First-principles data

r²SCAN gives LaMg2Ga2 (P4/mmm) a ΔH_f of -0.48 eV/atom.

r²SCAN predicts that orthorhombic Y6In5Ga (Cmmm, orthorhombic) has a ΔH_f of -0.60 eV/atom.